r²SCAN+rVV10 gives the reaction [C8H17S]* + Ru(EtCp)2 → EtCp* + [C8H17S]Ru(EtCp) (Ru(EtCp)2 = bis(ethylcyclopentadienyl)ruthenium) at a full inhibitor layer of 1-octanethiol (bound by OctSH → C8H17S* + ½ H2; 5.6 per nm²), less one molecule per cell, on pristine TiN(100) (in-plane cell area 1.78 nm²) (remark: not checked against measurements; from a constrained structure, not a true saddle; the reference layer relaxed to a lower form) a transition-state level, with the zero of energy at the separated reactants of 7.58 eV and an activation barrier relative to the adsorbed state of 8.14 eV. optB88-vdW//r²SCAN+rVV10 predicts that the reaction HfCp(NMe2)3 → C11H22HfN3* + H* (by C-H scission, on the surface's metal atoms; HfCp(NMe2)3 = (cyclopentadienyl)tris(dimethylamido)hafnium) on pristine cubic TaN(100), distorted (in-plane cell area 1.54 nm²) (remark: r2SCAN+rVV10 missed its lab check on barriers; a structure isn't fully relaxed; its electronic state is in doubt; the ideal slab's distortion is peculiar to this cell) has a transition-state level, with the zero of energy at the separated reactants of -2.11 eV. optB88-vdW//r²SCAN+rVV10 gives the reaction Si-H* + MoF6 → Si-MoF5* + HF on Si₀.₅Ge₀.₅(100)-(2×1):H (1 H per dimer atom) (in-plane cell area 1.22 nm²) (remark: r2SCAN+rVV10 missed its lab check on barriers; a higher saddle may lie on the way; a structure isn't fully relaxed; one random arrangement of the alloy) a transition-state level, with the zero of energy at the separated reactants of 0.55 eV. ωB97M-V//r²SCAN+rVV10 predicts that the reaction O-H* + InMe3 → O-InMe2* + CH4 (InMe3 = trimethylindium) at a full inhibitor layer of butanethiol (bound by BuSH + OH* → C4H9S* + H2O; 3.3 per nm²), less one molecule per cell, on amorphous HfO2 with 6.7 OH per nm² (1.19 nm² cell) (remark: not checked against measurements; one patch of a glass that a learned potential made) has a transition-state level, with the zero of energy at the separated reactants of -0.14 eV, an activation barrier relative to the adsorbed state of 0.97 eV, a transition-state energy difference between the inhibited and uninhibited surfaces (inhibited − uninhibited, each at its best site) of 0.45 eV, a ΔE, separated reactants → adsorbed products of -1.87 eV and a ΔE, separated reactants → separated products of -1.68 eV.